* BaCaRh2In4 (Amm2): r2SCAN modulus of rigidity 24.2 GPa, Young modulus 63.6 GPa, Poisson's ratio ν 0.31, density ρ 7.26 g/cm^3, bulk modulus (K) 53.7 GPa, elastic anisotropy index Aᵁ 2.6
* In2O6VZn (P1): r²SCAN+U energy above the ground-state hull 57 meV per atom, density ρ 6.38 g/cm^3
* Mg14NiSn (Amm2): r2SCAN nickel 3d density of states at the Fermi energy per eV per nickel atom 0.48, tin 5s density of states at the Fermi energy per eV per tin atom 0.069, tin 5p density of states at the Fermi energy per eV per tin atom 0.37
* Bi2MnS4 (Fd-3m): r²SCAN+rVV10 bismuth 6s occupation number per atom 2.0, barycentre of the filled part of the Bi 6s band referenced to the valence band edge E_v -9.81 eV, bismuth 6p occupation number per atom 2.1, manganese 3d occupation number per atom 5.3, barycentre of the filled part of the Mn 3d band referenced to the valence band edge E_v -2.48 eV, sulfur 3p occupation number per atom 4.8
* GaSi2Y5 (I4/mcm): r2SCAN bare plasma frequency ω_pl 1.81 eV, v_F,rms 2.48 ×10⁵ m/s, ρ_0 × λ 39.7 ×10⁻¹⁶ Ω m², minimum plasma frequency 1.54 eV, largest principal plasma frequency 1.93 eV, resistivity–mean free path product along the best axis 36.2 ×10⁻¹⁶ Ω m²
* Ca2LaO6Rh (P21/c): r2SCAN average QTAIM charge of Ca 1.59 e, average QTAIM charge of La 2.08 e, average QTAIM charge of Rh 1.86 e, average QTAIM charge of O -1.19 e
* BiCa8Pd2 (C2/m): r2SCAN bare conduction-electron plasma energy E_p 2.28 eV, minimum unscreened plasma energy over polarizations 2.16 eV, lowest plasmon energy 9.81 eV, LSPR quality factor −ε′/ε″ (λ = 633 nm) 0.63, total solar absorptance of an opaque surface 44 %, VLT (10 nm film) 48 %
* Ag4F4S (C2/m): r2SCAN bare conduction-electron plasma energy E_p 2.35 eV, minimum unscreened plasma energy over polarizations 1.21 eV, lowest plasmon energy 2.75 eV, energy width of the transparent range above the plasmon 0.00 eV, LSPR quality factor −ε′/ε″ (λ = 633 nm) 0.31, total solar absorptance of an opaque surface 62 %
* Sc6FeSn2 (P-62m): r2SCAN g(E_F) 0.28 per eV per atom
* Al10Ir2Sr (Cmcm): r2SCAN absorption cross section per particle volume (C_abs/V) for a small sphere immersed in water, 400 to 700 nm 9.6 μm²/μm³, absorption cross section per particle volume (C_abs/V) for a small sphere immersed in water, 700 to 1350 nm 3.2 μm²/μm³
* Mn3O16P4Sb (Cm): r²SCAN+U manganese 3d occupation number per atom 5.0, band center ε_3d − E_F of occupied Mn states -3.95 eV, antimony 5s occupation number per atom 1.3, band center ε_5s − E_F of occupied Sb states -8.16 eV, antimony 5p occupation number per atom 1.2, band center ε_5p − E_F of occupied Sb states -7.24 eV
* CsBrF2 (R-3m): r2SCAN valence-band hole effective mass within the ab plane 7.8 mₑ, m*_h,∥c 7.7 mₑ
* Ge2Te2Zr5 (Cmce): r2SCAN absorption cross section per particle volume (C_abs/V) for a small sphere immersed in water, 400 to 700 nm 17 μm²/μm³, absorption cross section per particle volume (C_abs/V) for a small sphere immersed in water, 700 to 1350 nm 6.0 μm²/μm³
* Ga3Pd2Sc3 (P-62m): r2SCAN interband ε_2 at 0.5 eV 76, interband ε_2 at 0.75 eV 48, interband ε_2 at 1 eV 48, interband ε_2 at 1.25 eV 31, interband ε_2 at 1.5 eV 26, interband ε_2 at 2 eV 17
* AgHgRb2 (P21/m): r2SCAN total DOS at the Fermi energy calculated with SOC 0.42 per eV per atom
* Au4BaNa2 (I4/mmm): r2SCAN nearest-neighbour spacing d(Na–Na) 2.75 angstrom, nearest-neighbour spacing d(Au–Au) 2.97 angstrom, nearest-neighbour Ba–Au distance 3.31 angstrom
* YOBr (yttrium oxybromide) (R-3m): HSE06 calculated minimum direct band gap 5.39 eV, bandgap calculated with spin–orbit coupling (SOC) 4.72 eV, calculated E_g^dir (with SOC) 5.21 eV
* As4HfNi3PdTiZr (Pm): r2SCAN total DOS at the Fermi energy calculated with SOC 0.13 per eV per atom
* Am2Ca3O14Sb3 (C2/m): r2SCAN magnetic moment per atom 0.50 μ_B/atom
* Ag6MgZn6 (Immm): r2SCAN interband ε_2 at 0.5 eV 86, interband ε_2 at 0.75 eV 55, interband ε_2 at 1 eV 38, interband ε_2 at 1.25 eV 41, interband ε_2 at 1.5 eV 39, interband ε_2 at 2 eV 22
* Yb(CO3)(OH) (P212121): r²SCAN shifted to the HSE06 gap direct optical absorption onset E_onset at 1 μm⁻¹ 4.49 eV, calculated excess of the optical onset over the energy gap 0.01 eV, direct optical absorption onset E_onset at 10 μm⁻¹ 4.57 eV, absorption coefficient at 589 nm from direct transitions 0.00 per μm, theoretical maximum power conversion efficiency of a 0.5 μm thick solar cell from direct absorption 0.0 %
* Hf2Zr7 (P-62m): r2SCAN absorption cross section per particle volume (C_abs/V) for a small sphere immersed in water, 400 to 700 nm 12 μm²/μm³, absorption cross section per particle volume (C_abs/V) for a small sphere immersed in water, 700 to 1350 nm 4.0 μm²/μm³
* HfMnAs2 (P-3m1): r2SCAN (remark: metallic, and in good metals electrons carry most of the heat) K/G 1.48, longitudinal wave speed c_L 4.49 km s⁻¹, transverse speed of sound 2.68 km s⁻¹, average sound velocity 2.96 km s⁻¹, characteristic Debye temperature Θ 331 K, minimum lattice thermal conductivity κ_min 0.77 W/mK
* Ag3CaTe3 (R-3): r²SCAN+rVV10 bandgap calculated with spin–orbit coupling (SOC) 0.00 eV
* Cu4MgNiZn2 (P4/mmm): r2SCAN spectral width of the hyperbolic regime 0.00 eV, average interband dielectric loss factor ε″ over the 800–2500 nm band 23
* Cs4F19H2Hf3Na (P21/m): r2SCAN volume per atom 16.9 Å^3/atom
* S5SnY5 (C2/m): r²SCAN+rVV10 (remark: metallic, and in good metals electrons carry most of the heat) K/G 1.53, longitudinal wave speed c_L 5.43 km s⁻¹, transverse speed of sound 3.21 km s⁻¹, average sound velocity 3.56 km s⁻¹, characteristic Debye temperature Θ 363 K, minimum lattice thermal conductivity κ_min 0.78 W/mK
* Ge4Ni3RhSr2 (P-4m2): r2SCAN bulk modulus (K) 96.0 GPa
* C22H17As (P21): r²SCAN+rVV10 nearest-neighbour C–H distance 1.08 angstrom, nearest-neighbour spacing d(C–C) 1.36 angstrom, nearest-neighbour C–As distance 1.94 angstrom
* HfLi4O6Pd (C2): r²SCAN shifted to the HSE06 gap direct optical absorption onset E_onset at 1 μm⁻¹ 3.79 eV, calculated excess of the optical onset over the energy gap 0.24 eV, direct optical absorption onset E_onset at 10 μm⁻¹ 3.95 eV, absorption coefficient at 589 nm from direct transitions 0.00 per μm, theoretical maximum power conversion efficiency of a 0.5 μm thick solar cell from direct absorption 0.3 %
* In4Pd3Pt2 (C2/m): r2SCAN absorption cross section per particle volume (C_abs/V) for a small sphere immersed in water, 400 to 700 nm 24 μm²/μm³, absorption cross section per particle volume (C_abs/V) for a small sphere immersed in water, 700 to 1350 nm 4.6 μm²/μm³
* InTe (Pm-3m): r²SCAN+rVV10 stiffness coefficient c11 73.1 GPa, stiffness coefficient c12 32.9 GPa, stiffness coefficient c44 1.4 GPa